crystal  symmetry  experiment  method  result
TaNbW  Fmm2  -  the Boltzmann equation for a metal (on r²SCAN's electron-phonon coupling, with PBEsol's spin-orbit correction)  electron mean free path λ at room temperature (r2SCAN, with any SOC correction) 6.0 nm; phonon-limited electrical resistivity at room temperature (r2SCAN, including any spin-orbit correction) 11.90 uOhm cm; line resistivity at 8 nm linewidth and 300 K (square cross-section, r2SCAN with any spin-orbit coupling correction) 16.4 uOhm cm; r2SCAN Drude scattering time τ of electrons at room temperature, including any SOC correction 7.6 fs; resistivity along the most resistive direction divided by that along the least resistive (r²SCAN, any spin-orbit correction included) 1.31; electrical resistivity due to phonon scattering at room temperature in the direction of highest conductivity (r²SCAN plus any spin-orbit coupling correction) 10.05 uOhm cm
HgBa  Pm-3m  -  the Boltzmann equation for a metal (on r²SCAN's electron-phonon coupling, with PBEsol's spin-orbit correction)  electron mean free path λ at room temperature (r2SCAN, with any SOC correction) 6.3 nm; intrinsic (phonon-limited) resistivity ρ at room temperature 27.37 uOhm cm; line resistivity at 8 nm linewidth and 300 K (square cross-section, r2SCAN with any spin-orbit coupling correction) 38.9 uOhm cm; r2SCAN Drude scattering time τ of electrons at room temperature, including any SOC correction 8.7 fs; resistivity along the most resistive direction divided by that along the least resistive (r²SCAN, any spin-orbit correction included) 1.00; electrical resistivity due to phonon scattering at room temperature in the direction of highest conductivity (r²SCAN plus any spin-orbit coupling correction) 27.37 uOhm cm
ZnZr3O  Cmcm  -  phonons alone in r²SCAN, at 300 K  electron mean free path λ at room temperature (r2SCAN, with any SOC correction) 3.0 nm; intrinsic (phonon-limited) resistivity ρ at room temperature 55.21 uOhm cm
TlCa3N  Pm-3m  -  the Boltzmann equation for a metal (on r²SCAN's electron-phonon coupling, with PBEsol's spin-orbit correction)  electron mean free path λ at room temperature (r2SCAN, with any SOC correction) 4.9 nm; intrinsic (phonon-limited) resistivity ρ at room temperature 47.96 uOhm cm; line resistivity at 8 nm linewidth and 300 K (square cross-section, r2SCAN with any spin-orbit coupling correction) 60.9 uOhm cm; r2SCAN Drude scattering time τ of electrons at room temperature, including any SOC correction 11.3 fs; resistivity along the most resistive direction divided by that along the least resistive (r²SCAN, any spin-orbit correction included) 1.00; electrical resistivity due to phonon scattering at room temperature in the direction of highest conductivity (r²SCAN plus any spin-orbit coupling correction) 47.96 uOhm cm
Zr2HfC  R-3m  -  the Boltzmann equation for a metal (on r²SCAN's electron-phonon coupling, with PBEsol's spin-orbit correction)  electron mean free path λ at room temperature (r2SCAN, with any SOC correction) 4.5 nm; intrinsic (phonon-limited) resistivity ρ at room temperature 49.56 uOhm cm; line resistivity at 8 nm linewidth and 300 K (square cross-section, r2SCAN with any spin-orbit coupling correction) 58.9 uOhm cm; r2SCAN Drude scattering time τ of electrons at room temperature, including any SOC correction 9.3 fs; resistivity along the most resistive direction divided by that along the least resistive (r²SCAN, any spin-orbit correction included) 1.45; electrical resistivity due to phonon scattering at room temperature in the direction of highest conductivity (r²SCAN plus any spin-orbit coupling correction) 39.32 uOhm cm
CuHfSiAs  P4/nmm  -  the Boltzmann equation for a metal (on r²SCAN's electron-phonon coupling, with PBEsol's spin-orbit correction)  electron mean free path λ at room temperature (r2SCAN, with any SOC correction) 18.2 nm; phonon-limited electrical resistivity at room temperature (r2SCAN, including any spin-orbit correction) 17.26 uOhm cm; line resistivity at 8 nm linewidth and 300 K (square cross-section, r2SCAN with any spin-orbit coupling correction) 46.2 uOhm cm; r2SCAN Drude scattering time τ of electrons at room temperature, including any SOC correction 23.6 fs; resistivity anisotropy ρ_max/ρ_min 4.26; ρ_ph(300 K) along the most conductive axis 12.86 uOhm cm
ScGeO  P4/nmm  -  phonons alone in r²SCAN, at 300 K  electron mean free path λ at room temperature (r2SCAN, with any SOC correction) 11.1 nm; intrinsic (phonon-limited) resistivity ρ at room temperature 12.82 uOhm cm
Cd2Th3C  Cmmm  -  the Boltzmann equation for a metal (on r²SCAN's electron-phonon coupling, with PBEsol's spin-orbit correction)  electron mean free path λ at room temperature (r2SCAN, with any SOC correction) 3.7 nm; phonon-limited electrical resistivity at room temperature (r2SCAN, including any spin-orbit correction) 62.70 uOhm cm; line resistivity at 8 nm linewidth and 300 K (square cross-section, r2SCAN with any spin-orbit coupling correction) 57.5 uOhm cm; Drude transport lifetime τ_tr at room temperature 7.56 fs; resistivity along the most resistive direction divided by that along the least resistive (r²SCAN, any spin-orbit correction included) 1.89; electrical resistivity due to phonon scattering at room temperature in the direction of highest conductivity (r²SCAN plus any spin-orbit coupling correction) 46.85 uOhm cm
Si3Te4  R-3m  -  the Boltzmann equation for a metal (on r²SCAN's electron-phonon coupling, with PBEsol's spin-orbit correction)  electron mean free path λ at room temperature (r2SCAN, with any SOC correction) 3.9 nm; phonon-limited electrical resistivity at room temperature (r2SCAN, including any spin-orbit correction) 76.47 uOhm cm; line resistivity at 8 nm linewidth and 300 K (square cross-section, r2SCAN with any spin-orbit coupling correction) 71.8 uOhm cm; r2SCAN Drude scattering time τ of electrons at room temperature, including any SOC correction 5.9 fs; resistivity anisotropy ρ_max/ρ_min 5.68; ρ_ph(300 K) along the most conductive axis 55.46 uOhm cm
C54-titanium disilicide  -  resistivity = 15 μΩ cm (bulk)  phonons alone in r²SCAN, at 300 K  electron mean free path λ at room temperature (r2SCAN, with any SOC correction) 12.1 nm; intrinsic (phonon-limited) resistivity ρ at room temperature 11.16 uOhm cm
Hf2ZnAl3  R-3m  -  the Boltzmann equation for a metal (on r²SCAN's electron-phonon coupling, with PBEsol's spin-orbit correction)  electron mean free path λ at room temperature (r2SCAN, with any SOC correction) 14.1 nm; intrinsic (phonon-limited) resistivity ρ at room temperature 15.72 uOhm cm; line resistivity at 8 nm linewidth and 300 K (square cross-section, r2SCAN with any spin-orbit coupling correction) 37.1 uOhm cm; r2SCAN Drude scattering time τ of electrons at room temperature, including any SOC correction 29.0 fs; resistivity along the most resistive direction divided by that along the least resistive (r²SCAN, any spin-orbit correction included) 1.10; electrical resistivity due to phonon scattering at room temperature in the direction of highest conductivity (r²SCAN plus any spin-orbit coupling correction) 15.23 uOhm cm
Cu2Ac3Ge4  C2/m  -  the Boltzmann equation for a metal (on r²SCAN's electron-phonon coupling, with PBEsol's spin-orbit correction)  electron mean free path λ at room temperature (r2SCAN, with any SOC correction) 4.7 nm; phonon-limited electrical resistivity at room temperature (r2SCAN, including any spin-orbit correction) 70.71 uOhm cm; line resistivity at 8 nm linewidth and 300 K (square cross-section, r2SCAN with any spin-orbit coupling correction) 67.7 uOhm cm; Drude transport lifetime τ_tr at room temperature 10.1 fs; resistivity along the most resistive direction divided by that along the least resistive (r²SCAN, any spin-orbit correction included) 4.84; electrical resistivity due to phonon scattering at room temperature in the direction of highest conductivity (r²SCAN plus any spin-orbit coupling correction) 47.35 uOhm cm
NbTi3C  C2/m  -  phonons alone in r²SCAN, at 300 K  electron mean free path λ at room temperature (r2SCAN, with any SOC correction) 1.7 nm; intrinsic (phonon-limited) resistivity ρ at room temperature 110.12 uOhm cm
GaCu5Pd2  Pbam  -  phonons alone in r²SCAN, at 300 K  electron mean free path λ at room temperature (r2SCAN, with any SOC correction) 24.8 nm; phonon-limited electrical resistivity at room temperature (r2SCAN, including any spin-orbit correction) 6.75 uOhm cm
WTi4N4  I4/m  -  the Boltzmann equation for a metal (on r²SCAN's electron-phonon coupling, with PBEsol's spin-orbit correction)  electron mean free path λ at room temperature (r2SCAN, with any SOC correction) 6.5 nm; phonon-limited electrical resistivity at room temperature (r2SCAN, including any spin-orbit correction) 27.63 uOhm cm; line resistivity at 8 nm linewidth and 300 K (square cross-section, r2SCAN with any spin-orbit coupling correction) 36.0 uOhm cm; r2SCAN Drude scattering time τ of electrons at room temperature, including any SOC correction 11.9 fs; resistivity anisotropy ρ_max/ρ_min 2.19; ρ_ph(300 K) along the most conductive axis 22.63 uOhm cm
IST  Immm  -  the Boltzmann equation for a metal (on r²SCAN's electron-phonon coupling, with PBEsol's spin-orbit correction)  electron mean free path λ at room temperature (r2SCAN, with any SOC correction) 10.0 nm; intrinsic (phonon-limited) resistivity ρ at room temperature 18.29 uOhm cm; line resistivity at 8 nm linewidth and 300 K (square cross-section, r2SCAN with any spin-orbit coupling correction) 27.3 uOhm cm; r2SCAN Drude scattering time τ of electrons at room temperature, including any SOC correction 8.4 fs; resistivity along the most resistive direction divided by that along the least resistive (r²SCAN, any spin-orbit correction included) 1.30; electrical resistivity due to phonon scattering at room temperature in the direction of highest conductivity (r²SCAN plus any spin-orbit coupling correction) 16.14 uOhm cm
Hf2SiAs3  P-4m2  -  the Boltzmann equation for a metal (on r²SCAN's electron-phonon coupling, with PBEsol's spin-orbit correction)  electron mean free path λ at room temperature (r2SCAN, with any SOC correction) 7.6 nm; intrinsic (phonon-limited) resistivity ρ at room temperature 33.85 uOhm cm; line resistivity at 8 nm linewidth and 300 K (square cross-section, r2SCAN with any spin-orbit coupling correction) 46.6 uOhm cm; r2SCAN Drude scattering time τ of electrons at room temperature, including any SOC correction 10.3 fs; resistivity along the most resistive direction divided by that along the least resistive (r²SCAN, any spin-orbit correction included) 6.26; electrical resistivity due to phonon scattering at room temperature in the direction of highest conductivity (r²SCAN plus any spin-orbit coupling correction) 24.37 uOhm cm
Pd4La2Si3P  P4mm  -  phonons alone in r²SCAN, at 300 K  electron mean free path λ at room temperature (r2SCAN, with any SOC correction) 6.2 nm; intrinsic (phonon-limited) resistivity ρ at room temperature 24.23 uOhm cm
Zr2SiAs3  P-4m2  -  phonons alone in r²SCAN, at 300 K  electron mean free path λ at room temperature (r2SCAN, with any SOC correction) 7.6 nm; phonon-limited electrical resistivity at room temperature (r2SCAN, including any spin-orbit correction) 31.09 uOhm cm
Ti3PN  Cmcm  -  phonons alone in r²SCAN, at 300 K  electron mean free path λ at room temperature (r2SCAN, with any SOC correction) 6.5 nm; intrinsic (phonon-limited) resistivity ρ at room temperature 32.39 uOhm cm
CaCu5-type Cu5La  -  -  phonons alone in r²SCAN, at 300 K  electron mean free path λ at room temperature (r2SCAN, with any SOC correction) 5.1 nm; phonon-limited electrical resistivity at room temperature (r2SCAN, including any spin-orbit correction) 23.15 uOhm cm
ZnSm3O  Cmcm  -  phonons alone in r²SCAN, at 300 K  electron mean free path λ at room temperature (r2SCAN, with any SOC correction) 2.5 nm; phonon-limited electrical resistivity at room temperature (r2SCAN, including any spin-orbit correction) 97.35 uOhm cm
Sc3As2S  Immm  -  phonons alone in r²SCAN, at 300 K  electron mean free path λ at room temperature (r2SCAN, with any SOC correction) 11.5 nm; intrinsic (phonon-limited) resistivity ρ at room temperature 16.70 uOhm cm
Ti3N2  R-3c  -  phonons alone in r²SCAN, at 300 K  electron mean free path λ at room temperature (r2SCAN, with any SOC correction) 4.9 nm; phonon-limited electrical resistivity at room temperature (r2SCAN, including any spin-orbit correction) 45.33 uOhm cm
Nb2ZrC2  Immm  -  phonons alone in r²SCAN, at 300 K  electron mean free path λ at room temperature (r2SCAN, with any SOC correction) 10.3 nm; phonon-limited electrical resistivity at room temperature (r2SCAN, including any spin-orbit correction) 17.57 uOhm cm
Ga2Cu2Er  P4/nmm  -  phonons alone in r²SCAN, at 300 K  electron mean free path λ at room temperature (r2SCAN, with any SOC correction) 6.9 nm; intrinsic (phonon-limited) resistivity ρ at room temperature 15.14 uOhm cm
LaSr2O3  Immm  -  phonons alone in r²SCAN, at 300 K  electron mean free path λ at room temperature (r2SCAN, with any SOC correction) 6.1 nm; intrinsic (phonon-limited) resistivity ρ at room temperature 31.64 uOhm cm
GaRhLi2  F-43m  -  phonons alone in r²SCAN, at 300 K  electron mean free path λ at room temperature (r2SCAN, with any SOC correction) 12.0 nm; phonon-limited electrical resistivity at room temperature (r2SCAN, including any spin-orbit correction) 8.26 uOhm cm
GaTa2C MAX phase  P63/mmc  -  the Boltzmann equation for a metal (on r²SCAN's electron-phonon coupling, with PBEsol's spin-orbit correction)  electron mean free path λ at room temperature (r2SCAN, with any SOC correction) 6.8 nm; intrinsic (phonon-limited) resistivity ρ at room temperature 21.96 uOhm cm; line resistivity at 8 nm linewidth and 300 K (square cross-section, r2SCAN with any spin-orbit coupling correction) 25.7 uOhm cm; r2SCAN Drude scattering time τ of electrons at room temperature, including any SOC correction 9.4 fs; resistivity along the most resistive direction divided by that along the least resistive (r²SCAN, any spin-orbit correction included) 4.40; electrical resistivity due to phonon scattering at room temperature in the direction of highest conductivity (r²SCAN plus any spin-orbit coupling correction) 16.31 uOhm cm
RhHfGe  Pnma  -  the Boltzmann equation for a metal (on r²SCAN's electron-phonon coupling, with PBEsol's spin-orbit correction)  electron mean free path λ at room temperature (r2SCAN, with any SOC correction) 1.7 nm; phonon-limited electrical resistivity at room temperature (r2SCAN, including any spin-orbit correction) 106.87 uOhm cm; line resistivity at 8 nm linewidth and 300 K (square cross-section, r2SCAN with any spin-orbit coupling correction) 105.2 uOhm cm; Drude transport lifetime τ_tr at room temperature 5.34 fs; resistivity along the most resistive direction divided by that along the least resistive (r²SCAN, any spin-orbit correction included) 1.38; electrical resistivity due to phonon scattering at room temperature in the direction of highest conductivity (r²SCAN plus any spin-orbit coupling correction) 92.85 uOhm cm
Zr2BiO2  I4/mmm  -  the Boltzmann equation for a metal (on r²SCAN's electron-phonon coupling, with PBEsol's spin-orbit correction)  electron mean free path λ at room temperature (r2SCAN, with any SOC correction) 5.8 nm; phonon-limited electrical resistivity at room temperature (r2SCAN, including any spin-orbit correction) 50.66 uOhm cm; line resistivity at 8 nm linewidth and 300 K (square cross-section, r2SCAN with any spin-orbit coupling correction) 57.2 uOhm cm; r2SCAN Drude scattering time τ of electrons at room temperature, including any SOC correction 12.0 fs; resistivity anisotropy ρ_max/ρ_min 3.40; ρ_ph(300 K) along the most conductive axis 38.74 uOhm cm
cubic antiperovskite AlLa3N  -  -  phonons alone in r²SCAN, at 300 K  electron mean free path λ at room temperature (r2SCAN, with any SOC correction) 6.0 nm; phonon-limited electrical resistivity at room temperature (r2SCAN, including any spin-orbit correction) 39.58 uOhm cm